Calculated properties

When SbTeCl (P3m1) is calculated with r2SCAN+rVV10 with independent particles and HSE06's gap, the high-frequency dielectric constant ε_∞ in the independent-particle approximation is 10.23, the difference in optical absorption threshold between polarizations is 0.34 eV and the optical absorption coefficient α at 589 nm is 2.70 per μm.

When β-YSF is calculated with r2SCAN with independent particles and HSE06's gap, where absorption reaches 1 per μm (remark: by direct transitions alone, 0.79 eV above the indirect gap), the photon energy at which the absorption coefficient reaches 1 μm⁻¹ is 4.37 eV.

When Ba3YSb2O9 (Immm) (gap: G0W0, wavelength: 285, thickness: 500) is calculated with DFT (r2SCAN), the calculated Kane energy parameter of the lowest vertical band-to-band transition is 1.79 eV.

When BiF4 (Cmce) is calculated with r2SCAN+rVV10, the calculated VBM–CBM gap is 0.00 eV.